Computed values

Calculations on interstitial H next to interstitial O in alpha-quartz SiO2 (P3221) (net spin 0 μB at charge +1 and 1 μB at charge 0, in a metastable form at charge 0) with DD-r²SCAN (remark: a lower electronic state was found; such values missed their lab check) yield a vertical emission energy for radiative capture of an electron by the defect in charge state +1 of 1.08 eV and a Franck-Condon photoionization energy for hole release from charge +1 of 9.50 eV.
Calculations on substitutional Rh on the Si site in β-trisilicon tetranitride (P6$_{3}$/m) (net spin 0 μB at charge -3 and 1 μB at charge -4) with DFT (r2SCAN) (remark: one charge is never the lowest (negative U); the spin is unsure; an unsure charge correction; such energies were too low in their lab check) yield a vertical emission energy for radiative capture of an electron by the defect in charge state -3 of 0.13 eV, a vertical photoionization energy for electron emission from charge state -4 of 2.12 eV, a vertical emission energy for radiative hole capture at charge state -4 of 2.87 eV and a Franck-Condon photoionization energy for hole release from charge -3 of 4.86 eV.
Calculations on substitutional Cr on the Al site in corundum (aluminum(III) oxide) (net spin 1 μB at charge +2 and 2 μB at charge +1) with DD-r²SCAN (remark: such values missed their lab check) yield a vertical emission energy for radiative capture of an electron by the defect in charge state +2 of 8.20 eV and a Franck-Condon photoionization energy for hole release from charge +2 of 1.94 eV.
With hybrid DFT (HSE06), we obtain for interstitial C in diamond-cubic Ge (Fd-3m) (net spin 1 μB at charge +1 and 0 μB at charge 0) (remark: the spin is unsure; such energies were too low in their lab check) a vertical emission energy for radiative capture of an electron by the defect in charge state +1 of 0.36 eV, a vertical photoionization energy for electron emission from charge state 0 of 0.75 eV and a Franck-Condon photoionization energy for hole release from charge +1 of 0.43 eV.
With DD-r²SCAN, we obtain for Tc on Hf's site in monoclinic HfO2 (P21/c) (net spin 3 μB at charge 0 and 2 μB at charge -1) (remark: the host also self-traps holes; such values missed their lab check) a vertical emission energy for radiative hole capture at charge state -1 of 3.52 eV and a Franck-Condon photoionization energy for hole release from charge 0 of 5.30 eV.
With hybrid DFT (HSE06), we obtain for substitutional Tc on the Ga site in GaP (gallium monophosphide) (net spin 1 μB at charge +1 and 0 μB at charge 0) (remark: such energies were too low in their lab check) a vertical emission energy for radiative capture of an electron by the defect in charge state +1 of 1.93 eV, a vertical photoionization energy for electron emission from charge state 0 of 2.11 eV, a vertical emission energy for radiative hole capture at charge state 0 of 0.15 eV and a Franck-Condon photoionization energy for hole release from charge +1 of 0.33 eV.
Calculations on a vacant Si site in sinoite (disilicon dinitride oxide) (net spin 0 μB at charge 0 and 1 μB at charge -1, in a metastable form at charge -1) with DD-r²SCAN (remark: one charge is never the lowest (negative U); such values missed their lab check) yield a vertical emission energy for radiative capture of an electron by the defect in charge state 0 of 2.91 eV, a vertical photoionization energy for electron emission from charge state -1 of 5.42 eV, a vertical emission energy for radiative hole capture at charge state -1 of 2.62 eV and a Franck-Condon photoionization energy for hole release from charge 0 of 5.13 eV.
Calculations on Re on Si's site in diamond cubic Si (Fd-3m) (net spin 1 μB at charge 0 and 0 μB at charge -1) with HISS (remark: such values missed their lab check) yield a vertical emission energy for radiative capture of an electron by the defect in charge state 0 of 0.60 eV, a vertical photoionization energy for electron emission from charge state -1 of 0.72 eV, a vertical emission energy for radiative hole capture at charge state -1 of 0.70 eV and a Franck-Condon photoionization energy for hole release from charge 0 of 0.82 eV.
Calculations on Fe on Ga's site in InGaZnO4 (P2/m) (with its cations ordered, net spin 4 μB at charge +1 and 5 μB at charge 0) with HISS (remark: such values missed their lab check) yield a vertical emission energy for radiative capture of an electron by the defect in charge state +1 of 2.00 eV and a Franck-Condon photoionization energy for hole release from charge +1 of 2.04 eV.
Calculations on interstitial F in monoclinic ZrO2 (P21/c) (net spin 2 μB at charge +1 and 1 μB at charge 0, in a metastable form at charge +1) with hybrid DFT (HSE06) (remark: the same atoms are lower as another defect; such energies were too low in their lab check) yield a vertical emission energy for radiative capture of an electron by the defect in charge state +1 of 3.81 eV.
With DFT (r2SCAN), we obtain for substitutional Mo on the Ga site in GaN (gallium mononitride) (net spin 0 μB at charge +3 and 1 μB at charge +2) (remark: such energies were too low in their lab check) a vertical emission energy for radiative capture of an electron by the defect in charge state +3 of 1.34 eV and a Franck-Condon photoionization energy for hole release from charge +3 of 1.03 eV.
With hybrid DFT (HSE06), we obtain for substitutional N on the O site in monoclinic gallium sesquioxide (on the O site with 3 Ga neighbours at a mean 1.87 Å, net spin 1 μB at charge 0 and 0 μB at charge -1, in a metastable form at charge -1) (remark: such energies were too low in their lab check) a vertical emission energy for radiative capture of an electron by the defect in charge state 0 of 0.13 eV and a vertical photoionization energy for electron emission from charge state -1 of 2.33 eV.
Calculations on Fe on Si's site in zinc-blende SiGe (F-43m) (an ordered alloy, net spin 4 μB at charge 0 and 5 μB at charge -1) with hybrid DFT (HSE06) (remark: the spin is unsure; such energies were too low in their lab check) yield a vertical emission energy for radiative capture of an electron by the defect in charge state 0 of 0.85 eV, a vertical photoionization energy for electron emission from charge state -1 of 0.94 eV, a vertical emission energy for radiative hole capture at charge state -1 of 0.16 eV and a Franck-Condon photoionization energy for hole release from charge 0 of 0.25 eV.
With hybrid DFT (HSE06), we obtain for substitutional Mn on the La site in hexagonal lanthanum sesquioxide (net spin 2 μB at charge +4 and 1 μB at charge +3) (remark: the spin is unsure; may be a broken-symmetry spin state; such energies were too low in their lab check) a vertical emission energy for radiative capture of an electron by the defect in charge state +4 of 3.66 eV.
Calculations on Au at an interstitial site in 4H-carborundum (P6$_{3}$mc) (net spin 1 μB at charge +2 and 0 μB at charge +1, in a metastable form at charge +1) with hybrid DFT (HSE06) (remark: such energies were too low in their lab check) yield a vertical emission energy for radiative capture of an electron by the defect in charge state +2 of 2.35 eV, a vertical photoionization energy for electron emission from charge state +1 of 2.97 eV, a vertical emission energy for radiative hole capture at charge state +1 of 0.17 eV and a Franck-Condon photoionization energy for hole release from charge +2 of 0.79 eV.
With DFT (r2SCAN), we obtain for a lattice vacancy in diamond (carbon) (net spin 3 μB at charge -1 and 2 μB at charge -2) (remark: such energies were too low in their lab check) a vertical emission energy for radiative capture of an electron by the defect in charge state -1 of 0.08 eV, a vertical photoionization energy for electron emission from charge state -2 of 0.28 eV, a vertical emission energy for radiative hole capture at charge state -2 of 4.07 eV and a Franck-Condon photoionization energy for hole release from charge -1 of 4.28 eV.
Calculations on substitutional Sc on the In site in bixbyite diindium trioxide (Ia-3) (on the In site with 6 O neighbours at a mean 2.19 Å, net spin 1 μB at charge +1 and 0 μB at charge 0) with HISS (remark: such values missed their lab check) yield a vertical emission energy for radiative capture of an electron by the defect in charge state +1 of 1.48 eV.